bond scission of adsorbed POF₃ that gives PF₂O* and F* on platinum (111) / harmonic transition-state theory on RPBE//rev-vdW-DF2 (remark: the saddle is mainly another motion than the bond's breaking) / base-10 logarithm of the per-site reverse rate constant in s⁻¹ at 300 °C and unit coverages 6.6 / base-10 logarithm of the reactive sticking coefficient at 300 °C -16.4
CoSi₂ (cobalt disilicide) (Fm3̄m, cubic), CaF2-type, under pure shear stress on (110) along [001] / DFT-r2SCAN (remark: past the first instability in r2SCAN) / lowest phonon frequency at 14% shear strain (small-supercell wavevectors, translational modes excluded, negative if imaginary) -1.51 THz
PtSSe/HfS₂ heterobilayer (top/bottom) in AbC/AcB stacking, upper layer S-Pt-Se bottom to top, atomic planes listed from the bottom, A/B/C for anions, layers strained to share one in-plane unit cell / HSE06 on r2SCAN+rVV10 geometries (remark: not checked against measurements) / calculated E_g 1.73 eV
a shorted capacitor of tetragonal (P4mm) PbTiO3 (001) between RuO2-ended SrRuO3(001) electrodes, 17 cation planes thick, ending in PbO, cubic perovskite SrRuO3 strained to fit the film, abrupt single-domain model, with La in place of all the outermost cations at its top interface, polarized away from the top interface, planes counted from the interface that the polarization points away from / r2SCAN+rVV10 (remark: not checked against measurements) / average Bader charge of the cations in cation plane 1 2.16 e / average Bader charge of the cations in cation plane 2 2.31 e / average Bader charge of the cations in cation plane 3 1.43 e / average Bader charge of the cations in cation plane 4 2.30 e / average Bader charge of the cations in cation plane 5 1.43 e / average Bader charge of the cations in cation plane 6 2.30 e
TaCl5 adsorbed on Al-terminated Al3Ta(110) precovered with 5.0 C2H5 per nm², 1.4 nm² cell / r2SCAN+rVV10//rev-vdW-DF2 (remark: the same calculation in rev-vdW-DF2 missed its lab check on clean surfaces) / adsorption energy E_ads (negative = bound) -0.46 eV
diffusion of the interstitial O along the coincidence interface of Al3Sc(111) with Si-terminated 3C-SiC(111), 4:13 supercell match, relative rotation 13.9°, with the strain (4.1% and 4.1%) applied to SiC / DFT-PBEsol (remark: the same calculation in r2SCAN missed its lab check; an idealized interface) / migration energy barrier in the [101̄] direction 1.55 eV / migration energy barrier in the [1̄21̄] direction 1.55 eV / minimum migration barrier over directions, relative to the bulk value 1.12 eV / migration barrier in the easiest direction minus the bulk's, plus the segregation energy -0.21 eV
a-Ga-Zn-O (cation ratio Ga:Zn = 1:5), O atom (bonded to 4 Zn; 2.88 Å from the defect) at interstitial H (charge -1; as H on metal; nearest metals Zn at 1.6 Å, Zn at 1.7 Å, Ga at 3.3 Å, Zn at 3.4 Å and Zn at 3.5 Å) / HSE06 on r2SCAN geometries (remark: such values missed their lab check; a learned potential made the glass; usually not the lowest form at this charge; includes a lasting rearrangement of the glass) / electric quadrupole coupling constant C_Q of the O-17 nucleus 2.39 MHz
amorphous TiN with one added La atom, initial guess: largest voids, structure relaxed, mean across sites / DFT-r2SCAN (remark: this method missed its lab check; a learned potential made the glass; an estimate, as the glass settled further at some sites; single hops understate the barrier to diffusion) / solution energy at the saddle point of the lowest-barrier hop, relative to bulk La 2.93 eV
monoclinic (P21/c) ZrO2 with N on 3.12% of the anion sites and H on 3.12% of the anion sites, stress-free, Zr32O60N2H2 cell / HSE06 on r2SCAN+rVV10 geometries (remark: not checked against measurements) / ΔE vs. Pca2_1 -74.6 meV per formula unit
α-quartz SiO2(10-10) with 7.6 vicinal silanols per nm², after adsorbing 4.6 HF per nm², removal of one surface atom as SiF4(g), A = 1.31 nm² per surface cell / HSE06//r2SCAN+rVV10 (remark: not checked against measurements; an upper bound) / minimum removal energy over the sites sampled, any ligands coming from the surface 2.58 eV
gas-phase protolysis Pt(CH3)Cp(OH)2 + H2O → PtCp(OH)3 + CH4 / ωB97M-V//ωB97X-D3(BJ) (remark: this method missed its lab check on activation energies) / Δ‡H at 298 K (singlet PES, referenced to separated reactants) 195.9 kJ/mol
wurtzite GaN with Mg on 16.7% of the cation sites and Ti on 16.7% of the cation sites, (0001) film at +2% biaxial strain, one quasi-random Ga32Mg8Ti8N48 cell, lowest unconstrained path found for polarization reversal in 48 formula units / DFT-r2SCAN (remark: not checked against measurements) / energy barrier for polarization reversal 72.6 meV per formula unit
O vacancy–N complex near the amorphous Al₂O₃/bixbyite In₂O₃(001) interface, 4.7 Å from interface 1, on the bixbyite In₂O₃ side / TASK (remark: one site in one model; the defect moves or rebonds away from this site; includes a wider rearrangement of the stack; the same calculation in HSE06 missed its lab check) / (+4/+2) charge-transition level measured from the valence-band top of bixbyite In₂O₃ 0.47 eV
AlAs (F-43m), As on Al's site at the Al core of the 90° Shockley partial, Burgers vector 1/6⟨112⟩, line along ⟨110⟩, glide plane (111), core structure: glide set, with the double-period reconstruction, one defect per 16.1 Å of line / HSE06 on r2SCAN geometries (remark: not checked against measurements) / stable q (core site, E_F − E_V = E_g/2) 2 e / equilibrium charge state q in the bulk for E_F = E_VBM + E_g/2 1 e / (+2/+1) transition level above the bulk valence band maximum for the defect in bulk material 0.69 eV / (+1/0) transition level above the bulk valence band maximum for the defect in bulk material 1.13 eV
a-Ga-Zn-O (cation ratio Ga:Zn = 1:2), O atom (bonded to 2 Ga and 1 Zn; to 2 Ga and 2 Zn without the defect; 2.97 Å from the defect) at an O vacancy holding one H (charge -1; as H on metal; the missing O was bonded to 1 Ga and 3 Zn; nearest metals Ga at 1.7 Å, Zn at 1.9 Å, Zn at 2.1 Å, Zn at 2.3 Å and Ga at 3.5 Å) / HSE06 on r2SCAN geometries (remark: such values missed their lab check; a learned potential made the glass; metals trap two of the electrons, and in HSE06 such forms are almost never as stable as charge +1) / electric quadrupole coupling constant C_Q of the O-17 nucleus 4.03 MHz
reaction Ni(CH₂CHCH₂)₂* + H* → Ni(CH₂CHCH₂)* + CH₃CHCH₂* on Ni-terminated δ-Ni₂Si(100) (axes b < a < c) / RPBE//rev-vdW-DF2 (remark: this method puts whole depositions too far uphill) / Δ_rE for separately adsorbed species -0.82 eV